Simulation summary

MgSnO3 (space group Pm-3m) | GGA-PBE | bulk modulus: 155 GPa
monoclinic HfZrMo2N4 (space group Cm) | PET-OMat-S (machine-learned potential) | bulk modulus: 280 GPa
cubic sodium fluoride (NaF) (space group Fm-3m), lattice parameters set to AgF values | PET-OMAD-S (machine-learned potential) | bulk modulus: 24 GPa; vs expt.: unstrained NaF (Fm-3m): bulk modulus = 48 GPa
tetragonal ordered Ge0.75Si0.25 (space group P-4m2) | PET-OMAD-S (machine-learned potential) | bulk modulus: 70 GPa
tetragonal InBPAs (space group P-4m2) | PET-MAD-S 1.6 (machine-learned potential) | bulk modulus: 93 GPa
rhombohedral ordered ZnSe0.4Te0.6 (space group R3m) | PET-OMAD-S (machine-learned potential) | bulk modulus: 53 GPa
tetragonal BaFe2PbO6 (space group P4/mmm) | PET-OMat-S (machine-learned potential) | bulk modulus: 123 GPa
rhombohedral As2SeTe2 (space group R3m) | PET-OMat-S+D3(BJ) (machine-learned potential) | bulk modulus: 41 GPa
monoclinic InGa2AlO6 (space group Cm) | SevenNet-l3i5 (machine-learned potential) | bulk modulus: 145 GPa
hexagonal lithium bromide (LiBr) (space group P6_3/mmc) | PET-OMAD-S+D3(BJ) (machine-learned potential) | bulk modulus: 31 GPa; vs expt.: LiBr (Fm-3m): bulk modulus = 23.8 GPa
Al6N5P (space group P3m1) | PET-MAD-S 1.6 (machine-learned potential) | bulk modulus: 163 GPa
ScTaO4 (space group Cmmm) | MACE-MPA-0 (machine-learned potential) | bulk modulus: 187 GPa
rhombohedral FeAu4 (space group R-3m) | EAM (force field) | bulk modulus: 165 GPa
rock-salt InSb (space group Fm-3m) | GGA-PBEsol | bulk modulus: 57 GPa; vs expt.: InSb (F-43m): bulk modulus = 48.31 GPa
B2 NiMn | GGA-PBEsol | bulk modulus: 174 GPa
orthorhombic ordered Ta0.375Nb0.625N (space group Imm2) | PET-OMAD-S (machine-learned potential) | bulk modulus: 302 GPa